Computed values

Crystal	Space group	System	Functional	Remark	Result
bare (111)-oriented copper surface	-	C atom (bonded to 2 H and O, and to Cu of the surface) of intact adsorbed HCHO, θ = 1.14 nm⁻²	RPBE ΔSCF on r2SCAN+rVV10 geometries	-	C 1s XPS peak position on a Fermi-referenced binding-energy scale calibrated with one measured line 284.28 eV
gas-phase reaction NbF4(SH) → NbF4 + SH	-	-	a collision-limit estimate on PBE0-D3(BJ)	not checked against measurements	log₁₀ of the upper-bound high-pressure-limit rate coefficient in s⁻¹ at 200 °C -11.8; log₁₀ of the upper-bound high-pressure-limit rate coefficient in s⁻¹ at 300 °C -6.6; log₁₀ of the upper-bound high-pressure-limit rate coefficient in s⁻¹ at 400 °C -3.0
rock salt Al0.75Sc0.25N with La on 8.33% of the cation sites	-	stress-free, one quasi-random Al32Sc12La4N48 cell	LDA	the same calculation in r2SCAN+rVV10 missed its lab check	energy relative to the wurtzite phase 187.3 meV per formula unit
elementary step BHOC(CF3)(CHC(CF3)(O))* → BH* + hfac* over Ru(0001)	-	hfac: hexafluoroacetylacetonate	rev-vdW-DF2	-	B-O separation at the saddle point for the dissociating bond 2.05 Å; transition-state imaginary-mode wavenumber with immobile slab atoms, sign dropped 56 cm^-1; net adsorbate charge at the transition state from Bader analysis -1.30 e; ZPVE correction to the forward barrier height -0.05 eV
gaseous GaMe(Me-amd)	-	name: (N,N'-dimethylacetamidinato)(methyl)gallium	B2GP-PLYP-D3(BJ)//ωB97X-D3(BJ)	not checked against measurements	vertical IE 6.29 eV; adiabatic ionization potential 5.08 eV; EA (vertical) 0.22 eV; EA_adiab 0.76 eV; VDE of the anion 1.24 eV
ScSi	Cmcm, no. 63	carbon in an interstitial position	PBEsol	not checked against measurements	formation energy above that of the most favorable C site, at the Sc-rich extreme where the formation energy of a native defect falls to zero 1.38 eV; formation energy above that of the most favorable C site, at the Si-rich extreme where the formation energy of a native defect falls to zero 0.00 eV; ΔE_f relative to the most stable C site (midpoint chemical potentials) 0.00 eV
OH* + * → H* + O* on Al/Co-terminated CoAl(110), with * a surface site	-	-	rev-vdW-DF2	-	O-H separation at the saddle point for the dissociating bond 1.38 Å; transition-state imaginary-mode wavenumber with immobile slab atoms, sign dropped 1245 cm^-1; net adsorbate charge at the transition state from Bader analysis -1.19 e; ZPVE correction to the forward barrier height -0.16 eV
a-Al2O3 with 7.2 F/nm²	-	reaction AlBr2* + F* → Al vacancy + AlFBr2(g) at a top Al atom (originally bonded to 2 O and 2 F), 1.11 nm² surface cell	HSE06-D3(BJ)//r2SCAN+rVV10	not checked against measurements; a state may be metastable; one patch of a glass that a learned potential made; the surface is metastable, as it has a lower form	energy required for desorption of the etch product 3.22 eV